Simulation summary

| Compound | Symmetry | System | Functional | Remark | Result |
|---|---|---|---|---|---|
| FeAl₆ | No. 63 | scandium atom occupying an aluminum lattice site (site 2 of 3), 1 of 24 replaced | r2SCAN+SOC | - | substitution energy E_sub -0.50 eV |
| YNi3AuB | P-31m | Se substituting for B, 1 in 6 | optB88-vdW | doubtful: it includes the strain energy of another functional's geometry | substitution energy E_sub 2.07 eV |
| InAl₅As₃Sb₃ | No. 156 | - | DFT-HSE06 | - | calculated largest spacing between adjacent energy levels near the Fermi level 1.002 eV; calculated ε(lowest unoccupied) − ε(highest occupied) 1.002 eV |
| Y₄CNSe₂ | No. 10 | neutral missing nitrogen atom, cell size N_atoms = 32 | DFT-r2SCAN | - | D(E) averaged from about 0.4 eV below to about 0.4 eV above E_F 0.290 states/eV per atom |
| layered LiRhO2 | R-3m | - | DFT-r2SCAN | - | mean atomic volume 9.4 Å³ per atom |
| Zr₅Ga₄ | No. 193 | germanium atom occupying a gallium lattice site (8-fold site), 1 of 16 replaced | DFT-r2SCAN | - | a-axis lattice constant 8.394 Å; unit-cell edge length c 5.735 Å; ⟨d⟩ from the doped site to its 8 NNs 2.732 Å; change in cell volume per atom 0.107 % |
| Rb2Al2Se3S | P1 | - | DFT-HSE06 | - | calculated band gap 3.77 eV |
| Hf2Cu2Ga | P4/mbm | (101) surface, 13.2 Å film | DFT-r2SCAN | - | D(E) averaged from about 0.2 eV below to about 0.2 eV above E_F 0.612 states/eV per atom |
| In₃GaAl₃N₇ | No. 8 | neutral gallium on the aluminum site (site 3 of 3), cell size N_atoms = 42 | DFT-HSE06 | - | mean outward relaxation of the nearest neighbours around the defect 0.052 Å; maximum displacement of a host atom from its unrelaxed position 0.053 Å |
| (010)-oriented Ti₂GaSi₃ surface | No. 38 | 3.6 Å thin film | rMS-RPBEl | doubtful: it includes the strain energy of another functional's geometry | surface energy σ 1.97 J m⁻² |
| LiCaGaN2 | P21/c | (010) surface, 10.3 Å film | DFT-HSE06 | - | surface energy σ 1.40 J m⁻² |
| Ca₅Ge₃H | No. 69 | bismuth atom occupying a germanium lattice site (9-fold site), 1 of 12 replaced | r2SCAN+SOC | doubtful: it includes the strain energy of another functional's geometry | substitution energy E_sub -0.44 eV |
| LaCuO₃ | No. 14 | neutral missing oxygen atom (site 3 of 3), 40-atom simulation cell, with respect to the elemental phases | r2SCAN+D4 | - | formation energy 1.64 eV |
| Chevrel-phase Mo₃Se₄ | - | tellurium atom occupying a selenium lattice site (3-fold site), 1 of 16 replaced | PET-OMat-S (machine-learned potential) | - | substitution energy E_sub 0.49 eV |
| Fr3Cu3As2 | R-3m | C substituting for As, 1 in 8 | DFT (LDA) | - | total spin magnetic moment of the cell 0.999 μ_B; largest single-site spin moment (m_max) 0.157 μ_B |
| ScTi3 | P63/mmc | Hf substituting for Sc, 1 in 6 | r2SCAN+SOC | - | substitution energy E_sub -0.26 eV |
| Cu10In5B5Se18Br2 | P1 | far pair | DFT-r2SCAN | - | a-axis lattice constant 10.25 Å; b 10.47 Å; unit-cell edge length c 10.27 Å; minimum distance between the two bromine atoms 4.486 Å |
| In₂Al₃P₃S₃ | No. 25 | - | DFT-r2SCAN | - | mean atomic volume 23.2 Å³ per atom |
| CdIn₂SeTe₃ | No. 1 | neutral tellurium on the cadmium site, cell size N_atoms = 35 | DFT-r2SCAN | - | calculated largest spacing between adjacent energy levels near the Fermi level 0.987 eV; calculated ε(lowest unoccupied) − ε(highest occupied) 0.987 eV |
| (110)-oriented ordered Sr₁.₅Ca₀.₅Zn surface | No. 99 | 8.1 Å thin film | r2SCAN+SOC | doubtful | D(E) averaged from about 0.2 eV below to about 0.2 eV above E_F 0.910 states/eV per atom |
| CdZn₂S₂Se | No. 160 | neutral missing selenium atom, 24-atom simulation cell, with respect to the elemental phases | DFT-r2SCAN | - | formation energy 1.88 eV |
| CsF₂ | No. 139 | potassium atom occupying a cesium lattice site, 1 of 18 replaced | DSH | - | calculated largest spacing between adjacent energy levels near the Fermi level 7.553 eV; calculated ε(lowest unoccupied) − ε(highest occupied) 7.553 eV |
| Mg₃TiRh₄ | No. 123 | gold atom occupying a rhodium lattice site, 1 of 16 replaced | BEEF-vdW | - | D(E) averaged from about 0.4 eV below to about 0.4 eV above E_F 0.351 states/eV per atom |
| Na2TlPO4 | I-42m | (100) surface, 11.2 Å film | DFT-PBEsol | - | electron affinity χ 3.19 eV |